DFT results

We ran r2SCAN+rVV10 on Cs2MgMn2Te4 (space group P42/nnm, no. 134) and found that its crystallographic density Dx is 4.76 g/cm^3, its energy relative to competing phases is 34 meV per atom and its cohesive energy is 3.27 eV per atom. We ran r2SCAN+rVV10 on Ba3Si6O12N2 (space group P-3, no. 147) and found that its crystallographic density Dx is 4.25 g/cm^3, its energy relative to competing phases is -21 meV per atom and its cohesive energy is 6.44 eV per atom. We ran DFT (PBE) on Li12Si2B3 (space group P6/mmm, no. 191) and found that its crystallographic density Dx is 1.20 g/cm^3, its energy relative to competing phases is 83 meV per atom, its cohesive energy is 2.88 eV per atom and its N(EF) is 0.14 per eV per atom. We ran r2SCAN+rVV10 on CsPaSe3 (space group Cmcm, no. 63) and found that its crystallographic density Dx is 5.98 g/cm^3, its energy relative to competing phases is 20 meV per atom and its cohesive energy is 4.77 eV per atom. When Nb4C3 (space group R-3m, no. 166) is calculated with r2SCAN meta-GGA, the crystallographic density Dx is 7.74 g/cm^3, the energy relative to competing phases is 27 meV per atom, the cohesive energy is 7.59 eV per atom and the N(EF) is 0.26 per eV per atom. We ran r2SCAN meta-GGA on YFe2Co3 (space group P6/mmm, no. 191) and found that its crystallographic density Dx is 7.37 g/cm^3, its energy relative to competing phases is 36 meV per atom, its cohesive energy is 4.75 eV per atom and its N(EF) is 0.46 per eV per atom. We ran r2SCAN+rVV10 on Hf5Co4Te2 (space group I4/mmm, no. 139) and found that its crystallographic density Dx is 11.13 g/cm^3, its energy relative to competing phases is 212 meV per atom, its cohesive energy is 5.67 eV per atom and its N(EF) is 0.57 per eV per atom. When Cs2PtBr5 (space group P4/mmm, no. 123) is calculated with r2SCAN+rVV10, the crystallographic density Dx is 4.88 g/cm^3, the energy relative to competing phases is 36 meV per atom, the cohesive energy is 3.15 eV per atom and the N(EF) is 0.05 per eV per atom. When B-type Sc2O3 (space group C2/m, no. 12) is calculated with r2SCAN meta-GGA, the crystallographic density Dx is 4.14 g/cm^3, the energy relative to competing phases is 66 meV per atom and the cohesive energy is 7.11 eV per atom. In experiments on it, the density is 4.163 g/cm³ (monoclinic). In experiments on Sc2O3 (Ia-3), the cohesive energy is 7.07 eV per atom (heats of formation). We ran r2SCAN meta-GGA on CsTl2F3 (space group P-3m1, no. 164) and found that its crystallographic density Dx is 7.11 g/cm^3, its energy relative to competing phases is 52 meV per atom and its cohesive energy is 3.41 eV per atom. We ran r2SCAN+rVV10 on HgPdS2 (space group I41/a, no. 88) and found that its crystallographic density Dx is 7.72 g/cm^3, its energy relative to competing phases is 30 meV per atom and its cohesive energy is 3.16 eV per atom. When Na4VO4Cl (space group I-4, no. 82) is calculated with DFT (PBE), the crystallographic density Dx is 2.34 g/cm^3, the energy relative to competing phases is 49 meV per atom and the cohesive energy is 4.42 eV per atom. We ran r2SCAN meta-GGA on YRh2Ge2 (space group I4/mmm, no. 139) and found that its crystallographic density Dx is 8.40 g/cm^3, its energy relative to competing phases is -41 meV per atom, its cohesive energy is 5.51 eV per atom and its N(EF) is 0.48 per eV per atom. We ran r2SCAN meta-GGA on LaSbS (space group P4/nmm, no. 129) and found that its crystallographic density Dx is 6.08 g/cm^3, its energy relative to competing phases is -82 meV per atom, its cohesive energy is 4.97 eV per atom and its N(EF) is 0.09 per eV per atom. We ran r2SCAN meta-GGA on LiSc3Al2 (space group P4/nmm, no. 129) and found that its crystallographic density Dx is 2.74 g/cm^3, its energy relative to competing phases is 16 meV per atom, its cohesive energy is 3.80 eV per atom and its N(EF) is 0.60 per eV per atom. When Ni2TeO6 (space group P42/mnm, no. 136) is calculated with r2SCAN+U, the crystallographic density Dx is 6.22 g/cm^3 and the N(EF) is 0.173 per eV per atom. We ran r2SCAN meta-GGA on Np3Si4 (space group Cmmm, no. 65) and found that its crystallographic density Dx is 9.48 g/cm^3, its energy relative to competing phases is 65 meV per atom, its cohesive energy is 5.05 eV per atom and its N(EF) is 0.58 per eV per atom. We ran r2SCAN+rVV10 on UTiO5 (space group Pma2, no. 28) and found that its crystallographic density Dx is 6.56 g/cm^3, its energy relative to competing phases is 106 meV per atom and its cohesive energy is 6.79 eV per atom. When TlAsSe2 (space group R-3m) is calculated with r2SCAN+rVV10, the crystallographic density Dx is 7.18 g/cm^3, the energy relative to competing phases is 39 meV per atom and the cohesive energy is 2.95 eV per atom. We ran r2SCAN+U on FeO(OH) (space group Pnma, no. 62) and found that its crystallographic density Dx is 3.59 g/cm^3 and its energy relative to competing phases is 63 meV per atom. As measured, FeO(OH) (Pnma) has a density of 4.3 g/cm³ (goethite, specific gravity). We ran r2SCAN meta-GGA on NaLi3Pt2Bi2 (space group P-4m2) and found that its crystallographic density Dx is 9.77 g/cm^3, its cohesive energy is 3.21 eV per atom and its N(EF) is 0.30 per eV per atom. We ran r2SCAN+rVV10 on La2Ni2I (space group P63/mmc, no. 194) and found that its crystallographic density Dx is 6.76 g/cm^3, its energy relative to competing phases is 6 meV per atom, its cohesive energy is 4.71 eV per atom and its N(EF) is 0.80 per eV per atom. We ran r2SCAN+U on FePO4·H2O (space group C2/c, no. 15) and found that its crystallographic density Dx is 3.19 g/cm^3 and its energy relative to competing phases is -6 meV per atom. When Ta3As2Te2 (space group R3m) is calculated with r2SCAN meta-GGA, the crystallographic density Dx is 10.28 g/cm^3, the energy relative to competing phases is 33 meV per atom, the cohesive energy is 5.39 eV per atom and the N(EF) is 0.42 per eV per atom. We ran r2SCAN meta-GGA on CsAsTeO6 (space group Imma) and found that its crystallographic density Dx is 5.96 g/cm^3 and its cohesive energy is 3.91 eV per atom. We ran r2SCAN+rVV10 on Cd3Si8P8Br6 (space group P312, no. 149) and found that its crystallographic density Dx is 3.46 g/cm^3, its energy relative to competing phases is 14 meV per atom and its cohesive energy is 3.66 eV per atom. When LuY2Pt2 (space group P4/mbm, no. 127) is calculated with r2SCAN meta-GGA, the crystallographic density Dx is 10.62 g/cm^3, the energy relative to competing phases is 17 meV per atom, the cohesive energy is 5.92 eV per atom and the N(EF) is 0.47 per eV per atom. We ran r2SCAN+rVV10 on Fe2O2BrF (space group P21/m) and found that its crystallographic density Dx is 4.41 g/cm^3, its energy relative to competing phases is 51 meV per atom and its cohesive energy is 4.64 eV per atom. We ran r2SCAN meta-GGA on Cs2AgAuO2 (space group Fmmm) and found that its crystallographic density Dx is 6.15 g/cm^3, its energy relative to competing phases is -9 meV per atom and its cohesive energy is 3.14 eV per atom. When Cr2V3Se6 (space group R3) is calculated with r2SCAN meta-GGA, the crystallographic density Dx is 5.78 g/cm^3, the energy relative to competing phases is 9 meV per atom and the cohesive energy is 4.25 eV per atom. When Mn2CrO6 (space group P-1, no. 2) is calculated with r2SCAN+U, the crystallographic density Dx is 4.85 g/cm^3 and the energy relative to competing phases is 21 meV per atom. We ran r2SCAN+U on Na2MoSiF6 (space group Fm-3m, no. 225) and found that its crystallographic density Dx is 2.70 g/cm^3 and its energy relative to competing phases is 600 meV per atom.